First-principles data

Compound & Space group & System & Functional & Remark & Result \\
\hline
rhodium platinum copper telluride RhPtCu2Te8 & C2/m, No. 12 & - & PET-OMat-S (machine-learned potential) & - & shear modulus (VRH average) 19.73 GPa; E_Hill 48.58 GPa; max. Γ phonon freq. (computed cell) 197.4 cm^-1; PtCuTe4–RhCuTe4 mixing energy (P2/m endmembers as reference) -0.875 meV atom⁻¹; VRH Poisson's ratio 0.231; longitudinal wave speed cL in a polycrystal 2.683 km s⁻¹ \\
ZnTe & F-43m & -1.2% uniaxial strain along [110] & DFT (PBEsol) & - & energy relative to the unstrained structure 1.049 meV atom⁻¹; uniaxial stress σ (positive in tension) -0.807 GPa \\
CdHg5S2Se4 & P1 & - & MACE-MPA-0 (machine-learned potential) & - & ΔEf -0.26 eV/atom \\
tantalum tungsten boride TaW3B4 & Pmm2, No. 25 & - & WC & - & density of states within about 0.2 eV of the Fermi energy 0.351 states/eV per atom \\
Ba2ScAsS2O4 & I4/mmm, No. 139 & - & vdW-DF2 & - & ΔEf -2.18 eV/atom \\
Bi3SbS3Te3 & Pm, No. 6 & - & DFT-LDA & doubtful: it includes the strain energy of another functional's geometry & ΔEf -0.29 eV/atom \\
γ-InSe & R3m & -2.4% uniaxial strain along [11-20] & rev-vdW-DF2 & - & volume 29.6 A^3/atom \\
CdAlSbSe & R3m, No. 160 & biaxial ε∥ = -1%, (0001) plane & r2SCAN meta-GGA & - & volume 28.6 A^3/atom \\